crystal; space group; functional; net magnetic moment μ [μ_B/atom]
GaVO₄; I-43d; r2SCAN; 0.00
CuInMo₂O₈; C2/c; r2SCAN; 0.00
Cs₂HfO₃; Cmce; r2SCAN; 0.00
Co₂IrPt₂; I4/mmm; r2SCAN; 0.00
MgCd₂ZnGe₄N₈; P-4; HSE06+D3; 0.00
Li₂TaNbO₆; R3; r2SCAN; 0.00
MnAg₃Au₂; C2/m; r2SCAN; 0.00
V19S36; P1; r2SCAN; 0.42
TiMnSi2; Pbam; r2SCAN; 0.00
Lu2S3; Ia-3; r2SCAN; 0.00
Cd₂NF; I-42d; HSE06+D3; 0.00
Lu₁₅IrO₂₄; R-3; r2SCAN; 0.00